r²SCAN gives the Σ7 (0001) twist grain boundary in hcp Hf (remark: this method missed its lab check; may include another fault beside the boundary) a grain boundary energy (γgb) of 0.464 J m⁻² and a ΔV/A of 0.11 Å.